First-principles data

| Crystal | Symmetry | Case | Functional | Remark | Result |
|---|---|---|---|---|---|
| amorphous HfO2 with 6.7 OH per nm² | - | reaction O-[C5H13O2Si]* + MoO2Cl2 → O-MoOCl2(O[C5H13O2Si])* at a full inhibitor layer of trimethoxy(propyl)silane (bound by Si(nPr)(OMe)3 + H* → SiC5H13O2* + CH4O; 2.5 per nm²), 1.19 nm² cell, gas at 10 Pa | transition-state theory on optB88-vdW//r2SCAN+rVV10 | not checked against measurements; an unconfirmed saddle; one patch of a glass that a learned potential made; with estimated vibrations | log10 k_fwd (k_fwd in s⁻¹, adsorbed reactant) at 400 °C 3.1 |
| gaseous Rh(acac)(C2H4)⁺ | - | doublet, cation of: (acetylacetonato)(ethylene)rhodium | ωB97X-D3(BJ) | - | Hirshfeld partial charge on rhodium 0.69 e; net Hirshfeld charge on the acetylacetonato ligand 0.11 e; q_Hirshfeld(C2H4) 0.20 e; spin population (Hirshfeld) of the rhodium atom 0.96; Hirshfeld spin population on the acetylacetonato ligand 0.03; Hirshfeld spin population on the ethylene ligand 0.01 |
| Ba-alloyed SrTiO3 perovskite with 4 Ba on the Sr sublattice per 8 formula units | - | one quasi-random cell, (001) film at -1% biaxial strain, space group P42mc, pseudocubic axes a ≤ b | PBEsol on r2SCAN+rVV10 geometries | not checked against measurements; for one orientation of the dopants | mean Born dynamical charge of strontium in the a direction 2.57 e; mean Born charge of strontium in the b direction 2.57 e; average Born effective charge of Sr along the c axis 2.62 e; mean Born dynamical charge of barium in the a direction 2.74 e; mean Born charge of barium in the b direction 2.74 e; average Born effective charge of Ba along the c axis 2.84 e |
| gas-phase dissociation CF3CF2CHF2⁻ (much stretched) → n-C3F7 + H⁻ | - | parent molecule: 1,1,1,2,2,3,3-heptafluoropropane | ωB97M-V//ωB97X-D3(BJ) | not checked against measurements; the ion is at best metastable | dissociation energy at 0 K 3.38 eV |
| rock-salt LuTe | Fm-3m | r2SCAN structure | r2SCAN + spin-orbit coupling + Boltzmann transport with a constant mean free path | the same calculation in r2SCAN missed its lab check; without dispersion, so weakly bound layers or chains may lie too far apart; the lattice has imaginary phonons at 295 K in one or more functionals | apparent carrier conc. n_Hall at 295 K (from magnitude of avg. R_H) 2.46 ×10²² cm⁻³; μ_H/λ at 295 K (mean free path λ in nm) 2.15 cm²/(V s) |
| cobalt | P63/mmc, #194 | silicon solute on a cobalt site at an edge ⟨a⟩ dislocation on the basal plane, Burgers vector 1/3⟨11-20⟩, line along ⟨1-100⟩, glide plane (0001), one defect per 8.7 Å of line | r2SCAN on RPBE geometries | this method missed its lab check in other metals; this method wrongly puts fcc cobalt below hcp | binding energy to the dislocation (positive = attractive) 0.08 eV |
| step AlF(ad) + H(ad) → Al(ad) + HF(ad) on the Al termination of Al3Ti(110) | - | - | harmonic transition-state theory on r2SCAN+rVV10//rev-vdW-DF2 | the same calculation in rev-vdW-DF2 missed its lab check on barriers; a lower path, on which other bonds change too, may exist | log10 k_fwd (s⁻¹ per site, unit coverages) at 200 °C -10.0; log10 k_fwd (s⁻¹ per site, unit coverages) at 300 °C -5.9; log10 k_fwd (s⁻¹ per site, unit coverages) at 400 °C -3.1; log10 k_b (s⁻¹ per site, unit coverages) at 300 °C 9.1 |
| reaction Ir(MeCp)(chd)* + O* → Ir(MeCp)* + cyclo[CH(O)CHCH2CH2CHCH]* on Ir(211) | - | chd: 1,3-cyclohexadiene | RPBE//rev-vdW-DF2 | this method puts whole depositions too far uphill | reaction energy at infinite separation of the adsorbed species -0.34 eV |
| gas-phase ligand-exchange reaction MoOF4 + Si2H6 → MoH(O)F3 + SiH3SiH2F | - | - | ωB97X-D3(BJ) | - | ΔS_r(T = 298 K, P = 1 bar) 31.7 J/(mol K); ΣZPE(products) − ΣZPE(reactants) 2.0 kJ mol⁻¹ |
| a-InGaZnO4 (cooling rate 3 K/ps) | - | Zn atom (bonded to 4 O; 3.95 Å from the defect) at an O vacancy holding one H (charge -1; as H on metal; the missing O was bonded to 2 Ga and 1 Zn; nearest metals Ga at 1.6 Å, Zn at 1.7 Å, Ga at 2.1 Å, Ga at 3.1 Å and Zn at 3.5 Å) | LAK on r2SCAN geometries | such values missed their lab check; a learned potential made the glass; it may ionize in a larger cell; metals trap two of the electrons, and in HSE06 such forms are almost never as stable as charge +1 | ⁶⁷Zn NMR quadrupolar coupling parameter C_Q 37.6 MHz |
| aqueous half-reaction [Cr(OH)(H2O)5]²⁺ + e⁻ ⇌ [Cr(OH)(H2O)4]⁺ + H2O | - | - | r2SCAN-D4/SMD//B3LYP-D4 with no outer waters and a literature proton hydration energy | the same calculation in ωB97M-V/SMD missed its lab check; the method's mean absolute error on like measurements is 0.26 V | standard electrode potential relative to the standard hydrogen electrode (SHE) -0.68 V |
| gas-phase reaction InH3(NH3) → InH3 + NH3 | - | - | PBE0-D3(BJ) | - | r(In-N), leaving ligand, reactant geometry 2.393 Å; total Wiberg-Mayer bond order to the dissociating ligand 0.36; relaxed bond force constant k_relaxed for the bond that dissociates 64 N/m; Q_Bader(L), L = leaving ligand, reactant geometry 0.10 e; bond snapping energy (electronic, unrelaxed fragments) 89 kJ mol⁻¹ |
| BaAl2Si2 | Cmcm | r2SCAN structure, axes a < c < b | r2SCAN + spin-orbit coupling | - | ρ₀λ product along a (constant mean free path approximation) 45.0 ×10⁻¹⁶ Ω m²; ρλ along the b axis at constant λ 55.1 ×10⁻¹⁶ Ω m²; c-axis ρ₀λ figure of merit in the constant-mean-free-path approximation 78.6 ×10⁻¹⁶ Ω m²; ρλ (constant λ, from direction-averaged σ) 56.5 ×10⁻¹⁶ Ω m² |
| zinc oxide | - | In_Zn-Cu_Zn pair, charge 0, atom: In with 4 O at 2.03 to 2.12 Å, part of the defect | r2SCAN | - | ground-state Bader charge of In 1.80 e |
| the reaction SiH4* → SiH3* + H* on Ni/Si-terminated NiSi(010) (axes b < a < c) | - | - | rev-vdW-DF2 | not checked against measurements; a pose with a barely broken bond is lower | reaction energy at infinite separation of the adsorbed species -0.53 eV |
| gas-phase reaction Si(OiPr)4 + H2O → Si(OH)(OiPr)3 + iPrOH | - | - | PBE0-D3(BJ) | - | transition-state imaginary wavenumber (magnitude) 847 cm-1; r‡(O···H), breaking 1.303 Å; r‡(Si···O), breaking 1.805 Å; TS O-H bond distance (bond being made) 1.118 Å; TS Si-O bond distance (bond being made) 1.888 Å |
| amorphous indium gallium zinc oxide with an atomic ratio of In:Ga:Zn = 3:1:2 | - | In atom (bonded to 6 O; 3.47 Å from the defect) at interstitial H (charge -1; as H on metal; nearest metals Zn at 1.8 Å, In at 1.8 Å, Ga at 2.3 Å, Zn at 2.6 Å and In at 3.5 Å) | HSE06 on r2SCAN geometries | such values missed their lab check, which had only other elements; a learned potential made the glass; usually not the lowest form at this charge | QCC C_Q for In-115 231 MHz |
| TaSi2 | P6222 | Ta-Si divacancy | r2SCAN | not checked against measurements; a lower path may exist | migration volume in the basal plane 0.0 Å³; effective attempt frequency from the Vineyard formula, within the basal plane 27 THz; magnitude of the imaginary frequency at the saddle point for basal-plane migration 2.2 THz |
| the reaction HfCl4* + Si* → HfCl3* + SiCl* on Si-terminated HfSi(210) (axes b < c < a) | - | - | optB88-vdW//rev-vdW-DF2 | this method puts whole depositions too far uphill | reaction energy at infinite separation of the adsorbed species 0.49 eV |
| P42/nmc-phase ZrO2 whose cation sites are 6.25% Er and whose O sites are 1.56% vacant, the vacancies compensating the dopant | - | clamped to the polar phase's (001) plane at 0% biaxial strain, in its own lowest orientation, one quasi-random Zr30Er2O63 cell | r2SCAN+rVV10 | - | volumetric mass density 6.207 g/cm3; effective phonon frequency of the polar modes 211 cm-1 |
| Bi replacing Al at the Σ5 [001](210) symmetrical tilt boundary of fcc Al | - | one Bi atom per 0.18 nm² of boundary, pulled along its normal at 0 K with the lateral lattice held, 32-site bicrystal 4.0 Å across at its narrowest with boundaries 15 Å apart | PBEsol | not checked against measurements; a rearranged structure's, as it gave way in part first, so it may depend much on the loading steps; usually a few % past an instability | ideal tensile strength (ITS, max. normal stress) 6.7 GPa |
| the transition state of the gas-phase oxidative addition Ru(chd)(CO)2 + SiH2Cl2 → Ru(SiH2Cl)(chd)Cl(CO)2 | - | singlet path; chd: 1,3-cyclohexadiene | ωB97X-D3(BJ) | - | imaginary frequency magnitude 102 cm-1; Hirshfeld charge of the first reactant fragment 0.15 e |
| gas-phase reaction ReCp(C2Me2)(CO)2 → ReCp(C2Me2)(CO) + CO | - | C2Me2: 2-butyne | a collision-limit estimate on PBE0-D3(BJ) | not checked against measurements | upper bound on log10(k∞/s⁻¹) at 200 °C 0.8; upper bound on log10(k∞/s⁻¹) at 300 °C 3.9; upper bound on log10(k∞/s⁻¹) at 400 °C 6.1 |
| amorphous indium gallium zinc oxide with an atomic ratio of In:Ga:Zn = 1:1:2 | - | O atom (bonded to 1 Ga and 2 Zn; to 1 Ga and 3 Zn without the defect; 3.80 Å from the defect) at interstitial H (charge +1; as a hydroxyl; nearest metals Zn at 2.3 Å, Zn at 2.6 Å, Zn at 2.6 Å, In at 2.7 Å and In at 2.8 Å) | LAK on r2SCAN geometries | such values missed their lab check; a learned potential made the glass | oxygen-17 quadrupolar coupling C_Q -4.37 MHz |